DFT results

Compound, Case, Functional, Remark, Ground-state Bader charge of C [e], q_Bader(C) with the core hole (hole charge included) [e], "Number of electrons gained by the adsorbate on core-hole formation from Bader analysis, which overestimates the charge transfer", CLS_max − CLS_min for C 1s over like atoms (initial state) [eV]
"dried amorphous SiO2, with strained, exposed Si and 1.4 free OH per nm²", "C atom (in C5H13AlO; bonded to 3 H and Al; one of 2 alike) of reacted AlMe2(OiPr) (inserted into a surface Si-O bond), coverage 0.69 per nm²", r2SCAN on r2SCAN+rVV10 geometries, "one small patch, and a learned potential made the glass; the surface is metastable, as it has a lower form; other products may be lower", -0.71, -1.34, 0.09, 0.26